transition-state theory on r2SCAN+rVV10 predicts that the reaction C2F3O2* + H* → CF3COOH at a full inhibitor layer of CF3COOH (bound by CF3COOH + OH* → C2O2F3* + H2O; 3.4 per nm²) on amorphous SiO2 surface bearing 4.1 OH groups per nm² (1.45 nm² of surface per supercell) (remark: this method missed its lab check on layers' densities and losses; a lower path may exist; one patch of a glass that a learned potential made; the products lie above the transition state; the slab has a lower form) has a forward activation energy from the Arrhenius equation at 250 °C of 0.55 eV, a common logarithm of the preexponential factor (in s⁻¹) of the forward rate constant at 250 °C of 12.2 and a log10 of the forward rate coefficient in s⁻¹ at 250 °C of 6.9.
transition-state theory on optB88-vdW//r2SCAN+rVV10 gives the reaction PC4H11O3* + PC4H10O3* → P2C8H19O5* + H2O* at a full inhibitor layer of butylphosphonic acid (bound by BuPO3H2 → PC4H10O3* + ½ H2; 5.7 per nm²) on clean Ru(0001) surface (1.57 nm² of surface per supercell) (remark: r2SCAN+rVV10 missed its lab check on layers' densities and losses; a lower path may exist; other bonds change too) a forward activation energy from the Arrhenius equation at 250 °C of 1.57 eV, a log10 of the forward rate coefficient in s⁻¹ at 250 °C of -1.7 and a log10 of the site-normalised forward rate (s⁻¹) at 250 °C, reverse step neglected of -1.7.
transition-state theory on HSE06-D3(BJ)//r2SCAN+rVV10 predicts that the reaction C4H12NOSi* + H* → C4H13NOSi at a full inhibitor layer of bis(dimethylamino)dimethylsilane (bound by SiMe2(NMe2)2 + H* → SiC4H12N* + C2H7N; 2.3 per nm²) on hydroxylated monoclinic ZrO2(-111), with 4.5 bridging OH per nm² (1.33 nm² cell) (remark: r2SCAN+rVV10 missed its lab check on layers' densities and losses) has a forward activation energy from the Arrhenius equation at 250 °C of 0.70 eV, a log10 of the forward rate coefficient in s⁻¹ at 250 °C of 6.0, a common logarithm of the rate coefficient for the reverse process (per second) at 250 °C of 13.0, an Arrhenius activation energy for product desorption into the gas phase at 250 °C of 1.84 eV and a log10 of the desorption rate constant of the gaseous product in s⁻¹ at 250 °C of 2.7.
transition-state theory on rev-vdW-DF2//r2SCAN+rVV10 gives the reaction C3H4F3S* → C3H3F3 + S* + H* at a full inhibitor layer of CF3C2H4SH (bound by CF3C2H4SH + NH2* → C3H4SF3* + NH3; 3.4 per nm²) on amorphous Si3N4 with 4.3 NH2 and 4.3 NH per nm² (1.16 nm² cell) (remark: r2SCAN+rVV10 missed its lab check on layers' densities and losses; its edge-sharing tetrahedra may be unusually reactive; one patch of a glass that a learned potential made; the slab has a lower form) a forward activation energy from the Arrhenius equation at 250 °C of 1.74 eV, a log10 of the forward rate coefficient in s⁻¹ at 250 °C of -3.8 and a common logarithm of the rate coefficient for the reverse process (per second) at 250 °C of 4.2.
transition-state theory on r2SCAN+rVV10 gives the reaction C4H10O3P* + H* → BuPO3H2 at a full inhibitor layer of butylphosphonic acid (bound by BuPO3H2 + OH* → PC4H10O3* + H2O; 3.3 per nm²) on amorphous HfO2 surface bearing 6.7 OH groups per nm² (1.19 nm² of surface per supercell) (remark: this method missed its lab check on layers' densities and losses; an unconfirmed saddle; one patch of a glass that a learned potential made; other bonds change too; with estimated vibrations) a forward activation energy from the Arrhenius equation at 250 °C of 0.78 eV, a common logarithm of the preexponential factor (in s⁻¹) of the forward rate constant at 250 °C of 13.8 and a log10 of the forward rate coefficient in s⁻¹ at 250 °C of 6.3.
transition-state theory on optB88-vdW//r2SCAN+rVV10 gives the reaction CH3O3S* → CH3O2S* + O* at a full inhibitor layer of methanesulfonic acid (bound by MeSO3H → CH3SO3* + ½ H2; 6.1 per nm²) on clean W(110) surface (1.48 nm² of surface per supercell) (remark: r2SCAN+rVV10 missed its lab check on layers' densities and losses) a forward activation energy from the Arrhenius equation at 250 °C of 1.11 eV and a log10 of the forward rate coefficient in s⁻¹ at 250 °C of 3.0.
transition-state theory on r2SCAN+rVV10 predicts that the reaction CH3S* → CH3* + S* at a full inhibitor layer of methanethiol (bound by MeSH → CH3S* + ½ H2; 6.1 per nm²) on bare Cu(111) (1.48 nm² cell) (remark: this method missed its lab check on layers' densities and losses) has a forward activation energy from the Arrhenius equation at 250 °C of 1.31 eV, a common logarithm of the preexponential factor (in s⁻¹) of the forward rate constant at 250 °C of 12.8, a log10 of the forward rate coefficient in s⁻¹ at 250 °C of 0.2 and a log10 of the site-normalised forward rate (s⁻¹) at 250 °C, reverse step neglected of 0.2.
transition-state theory on rev-vdW-DF2//r2SCAN+rVV10 predicts that the reaction C6H6N* + H* → aniline at a full inhibitor layer of aniline (bound by aniline + OH* → C6H6N* + H2O; 4.2 per nm²) on Cu2O(100) with 5.6 bridging OH per nm² (a model of copper's native oxide) (1.43 nm² cell) (remark: r2SCAN+rVV10 missed its lab check on layers' densities and losses; a higher saddle may lie on the way) has a forward activation energy from the Arrhenius equation at 250 °C of 1.24 eV and a log10 of the forward rate coefficient in s⁻¹ at 250 °C of 1.1.
transition-state theory on rev-vdW-DF2//r2SCAN+rVV10 gives the reaction CH3S* + H* → MeSH at a full inhibitor layer of methanethiol (bound by MeSH + OH* → CH3S* + H2O; 4.5 per nm²) on amorphous Al2O3 surface bearing 7.2 OH groups per nm² (1.11 nm² of surface per supercell) (remark: r2SCAN+rVV10 missed its lab check on layers' densities and losses; an unconfirmed saddle; one patch of a glass that a learned potential made; the slab has a lower form; with estimated vibrations) a forward activation energy from the Arrhenius equation at 250 °C of 0.94 eV, a log10 of the forward rate coefficient in s⁻¹ at 250 °C of 4.4 and a common logarithm of the rate coefficient for the reverse process (per second) at 250 °C of 11.7.
transition-state theory on HSE06-D3(BJ)//r2SCAN+rVV10 predicts that the reaction C6H6N* + H* → aniline at a full inhibitor layer of aniline (bound by aniline + OH* → C6H6N* + H2O; 2.7 per nm²) on amorphous TiO2 surface bearing 4.1 OH groups per nm² (1.46 nm² of surface per supercell) (remark: r2SCAN+rVV10 missed its lab check on layers' densities and losses; one patch of a glass that a learned potential made) has a forward activation energy from the Arrhenius equation at 250 °C of 0.51 eV, a log10 of the forward rate coefficient in s⁻¹ at 250 °C of 7.7, a common logarithm of the rate coefficient for the reverse process (per second) at 250 °C of 5.4, an Arrhenius activation energy for product desorption into the gas phase at 250 °C of 1.49 eV and a log10 of the desorption rate constant of the gaseous product in s⁻¹ at 250 °C of 3.8.
transition-state theory on HSE06-D3(BJ)//r2SCAN+rVV10 gives the reaction C4H12NOSi* + H* → C4H13NOSi at a full inhibitor layer of bis(dimethylamino)dimethylsilane (bound by SiMe2(NMe2)2 + H* → SiC4H12N* + C2H7N; 3.1 per nm²) on amorphous Ta2O5 surface bearing 4.7 OH groups per nm² (1.27 nm² of surface per supercell) (remark: r2SCAN+rVV10 missed its lab check on layers' densities and losses; one patch of a glass that a learned potential made; the slab has a lower form) a forward activation energy from the Arrhenius equation at 250 °C of 0.54 eV, a log10 of the forward rate coefficient in s⁻¹ at 250 °C of 8.0, a common logarithm of the rate coefficient for the reverse process (per second) at 250 °C of 12.8, an Arrhenius activation energy for product desorption into the gas phase at 250 °C of 1.57 eV and a log10 of the desorption rate constant of the gaseous product in s⁻¹ at 250 °C of 4.6.
transition-state theory on rev-vdW-DF2//r2SCAN+rVV10 predicts that the reaction C4H9S* → C4H8 + S* + H* at a full inhibitor layer of butanethiol (bound by BuSH + OH* → C4H9S* + H2O; 4.1 per nm²) on amorphous WO3, OH coverage 4.1 nm⁻² (native WOx model) (1.46 nm² of surface per supercell) (remark: r2SCAN+rVV10 missed its lab check on layers' densities and losses; one patch of a glass that a learned potential made) has a forward activation energy from the Arrhenius equation at 250 °C of 1.54 eV, a log10 of the forward rate coefficient in s⁻¹ at 250 °C of -2.1 and a common logarithm of the rate coefficient for the reverse process (per second) at 250 °C of 5.1.
transition-state theory on optB88-vdW//r2SCAN+rVV10 predicts that the reaction C4H7O* → C3H7* + CO* at a full inhibitor layer of butanoic acid (bound by nPrCOOH → C4H7O* + O* + ½ H2; 3.9 per nm²) on clean Mo(110) surface (1.54 nm² of surface per supercell) (remark: r2SCAN+rVV10 missed its lab check on layers' densities and losses) has a forward activation energy from the Arrhenius equation at 250 °C of 1.37 eV, a log10 of the forward rate coefficient in s⁻¹ at 250 °C of 0.0 and a log10 of the site-normalised forward rate (s⁻¹) at 250 °C, reverse step neglected of 0.0.
transition-state theory on HSE06-D3(BJ)//r2SCAN+rVV10 predicts that the reaction C6H11O* + H* → C6H12O at a full inhibitor layer of 3-hexyne (bound by hexyne + H* → C6H11*; 2.7 per nm²) on amorphous MoO3 slab with a surface OH density of 4.1 per nm², modeling the native oxide on molybdenum (1.46 nm² of surface per supercell) (remark: r2SCAN+rVV10 missed its lab check on layers' densities and losses; one patch of a glass that a learned potential made; the reference surface relaxed to a lower form) has a forward activation energy from the Arrhenius equation at 250 °C of 1.23 eV, a log10 of the forward rate coefficient in s⁻¹ at 250 °C of 1.0, a common logarithm of the rate coefficient for the reverse process (per second) at 250 °C of 9.5, an Arrhenius activation energy for product desorption into the gas phase at 250 °C of 1.54 eV and a log10 of the desorption rate constant of the gaseous product in s⁻¹ at 250 °C of 4.0.
transition-state theory on optB88-vdW//r2SCAN+rVV10 gives the reaction C4H9S* → C4H8 + SH* at a full inhibitor layer of butanethiol (bound by BuSH → C4H9S* + ½ H2; 5.6 per nm²) on bare TiN(100) (1.78 nm² cell) (remark: r2SCAN+rVV10 missed its lab check on layers' densities and losses; with estimated vibrations) a forward activation energy from the Arrhenius equation at 250 °C of 2.54 eV, a log10 of the forward rate coefficient in s⁻¹ at 250 °C of -10.9, a common logarithm of the rate coefficient for the reverse process (per second) at 250 °C of -5.7 and a log10 of the desorption rate constant of the gaseous product in s⁻¹ at 250 °C of 12.3.